Calculated properties

HSE gives Zn<sub>2</sub>HgCdTe<sub>4</sub> (Pmm2, no. 25) a calculated width of the largest electronic gap close to E<sub>F</sub> of 1.308 eV and a calculated HOMO-LUMO gap of 1.308 eV.